Simulation summary

| Formula | Symmetry | System | Method | Remark | Energy relative to the unstrained cell [meV/atom] |
|---|---|---|---|---|---|
| Nb2W3C2N3 | Pm | +1% biaxial strain in the (010) plane | DFT (LDA) | doubtful | 5.147 |